DFT results

Formula, Symmetry, Case, Theory, Remark, Result
B5AlP5As, P3m1, uniaxial strain ∥ [11-20]: +3%, r²SCAN, -, "near-Fermi-level density of states (DOS, window half-width ≈ 0.4 eV) 0.040 states/eV per atom; E_strained − E_unstrained 10.51 meV/atom; uniaxial normal stress (compression negative) 8.402 GPa"
dimanganese boride, Fddd, -, WC, -, "near-Fermi-level density of states (DOS, window half-width ≈ 0.4 eV) 0.976 states/eV per atom"
Mn2Fe3Ge, P63/mmc, -, PBEsol, -, "near-Fermi-level density of states (DOS, window half-width ≈ 0.4 eV) 1.002 states/eV per atom; electron spin polarization in an energy window around EF 36.46 %; isotropic shear modulus μ (Hill approximation) 86.90 GPa; Hill-averaged Young's modulus 224.9 GPa; C11 310.1 GPa; C12 99.70 GPa"
Mg5CoNi2O8, P4/mmm, -, OFR2, not the ground state, "near-Fermi-level density of states (DOS, window half-width ≈ 0.4 eV) 0.246 states/eV per atom; electron spin polarization in an energy window around EF -46.17 %; maximum local spin moment 2.080 μ_B"
Sr2HfBiO6, P21/c, -, vdW-DF2, -, "near-Fermi-level density of states (DOS, window half-width ≈ 0.4 eV) 0.216 states/eV per atom"
In3AsSb2, P-3m1, uniaxial strain ∥ [0001]: -0.8%, PBEsol, -, "near-Fermi-level density of states (DOS, window half-width ≈ 0.4 eV) 0.528 states/eV per atom"
ScHf2Fe9, R-3m, -4.5% uniaxial strain along [0001], r²SCAN, -, "near-Fermi-level density of states (DOS, window half-width ≈ 0.4 eV) 0.582 states/eV per atom; electron spin polarization in an energy window around EF -7.04 %; maximum local spin moment 2.429 μ_B"
Nb4O5, P42/nmc, +1.2% equibiaxial strain in (100), r²SCAN, -, "near-Fermi-level density of states (DOS, window half-width ≈ 0.4 eV) 0.319 states/eV per atom; E_strained − E_unstrained 4.009 meV/atom; average in-plane stress (σxx + σyy)/2 (tensile > 0) 4.663 GPa"
Ta2MnPd9, I4/mmm, uniaxial strain ∥ [100]: -2.4%, r2SCAN+rVV10, not the ground state, "near-Fermi-level density of states (DOS, window half-width ≈ 0.4 eV) 0.466 states/eV per atom; electron spin polarization in an energy window around EF 6.85 %; maximum local spin moment 4.401 μ_B"
V4ZrS10, P-3m1, -, LDA, -, "near-Fermi-level density of states (DOS, window half-width ≈ 0.4 eV) 0.666 states/eV per atom; electron spin polarization in an energy window around EF 26.01 %; maximum local spin moment 0.757 μ_B"
Y4RuNi3, P4/mmm, -, WC, -, "near-Fermi-level density of states (DOS, window half-width ≈ 0.4 eV) 0.590 states/eV per atom"
B6P3NSb2, P3m1, -, HSE06, -, "near-Fermi-level density of states (DOS, window half-width ≈ 0.4 eV) 0.048 states/eV per atom"
In2SnGeGa2Te6, Amm2, -, rMS-RPBEl, -, "near-Fermi-level density of states (DOS, window half-width ≈ 0.4 eV) 0.410 states/eV per atom"
AgBiSb2Te4, Fmmm, -, MS-PBEl, -, "near-Fermi-level density of states (DOS, window half-width ≈ 0.4 eV) 0.453 states/eV per atom"
CrPt6Au, P4/mmm, ferromagnetic, PBEsol, -, "near-Fermi-level density of states (DOS, window half-width ≈ 0.4 eV) 1.100 states/eV per atom; electron spin polarization in an energy window around EF 31.04 %; maximum local spin moment 2.159 μ_B"
CuSn3O4, P4mm, -, v2-sregTM, -, "near-Fermi-level density of states (DOS, window half-width ≈ 0.4 eV) 0.193 states/eV per atom"
L12 FePd3, -, ISPIN = 1, PBEsol, -, "near-Fermi-level density of states (DOS, window half-width ≈ 0.4 eV) 2.187 states/eV per atom; energy relative to the ferromagnetically initialized state 1230 meV per Fe atom"
ordered Ti0.75Zr0.25S0.75Se1.25, Cm, at a pressure of 8 GPa, GFN1-xTB (tight binding), doubtful: it relaxed to a cell whose proportions differ from the given one's by over 8%, "near-Fermi-level density of states (DOS, window half-width ≈ 0.4 eV) 1.317 states/eV per atom"
ordered Mg0.5Zn0.5Pd, Fm-3m, -, r²SCAN, "doubtful: the k-mesh, or the interpolation on it, may be too coarse", "near-Fermi-level density of states (DOS, window half-width ≈ 0.4 eV) 0.324 states/eV per atom"
Nb3Mo13, Amm2, -, PBEsol, -, "near-Fermi-level density of states (DOS, window half-width ≈ 0.4 eV) 0.561 states/eV per atom"
C18H8N4Te2, C2/m, +1% equibiaxial strain in (001), rVV10, -, "near-Fermi-level density of states (DOS, window half-width ≈ 0.4 eV) 0.151 states/eV per atom; E_strained − E_unstrained 0.232 meV/atom; average in-plane stress (σxx + σyy)/2 (tensile > 0) 0.329 GPa"
silver indium ditelluride, Pmn21, -, PBEsol, -, "near-Fermi-level density of states (DOS, window half-width ≈ 0.4 eV) 0.119 states/eV per atom; ΔE vs. I-42d order 47.84 meV/atom"
TaZrTi2O8, P422, -, LAK, -, "near-Fermi-level density of states (DOS, window half-width ≈ 0.4 eV) 0.235 states/eV per atom; electron spin polarization in an energy window around EF 94.66 %; maximum local spin moment 0.462 μ_B"
Mg8Cu5AuGe2, C2/m, at a pressure of 2 GPa, BEEF-vdW, -, "near-Fermi-level density of states (DOS, window half-width ≈ 0.4 eV) 0.288 states/eV per atom"